1. Al7P2Sb5 [R3m]: PET-MAD-S 1.6+D3(BJ) (machine-learned potential) Voigt–Reuss–Hill shear modulus 31.33 GPa, polycrystalline Young's modulus (Hill) 79.83 GPa, stiffness matrix element C11 103.4 GPa, stiffness matrix element C12 38.14 GPa, stiffness matrix element C13 31.51 GPa, stiffness matrix element C33 121.7 GPa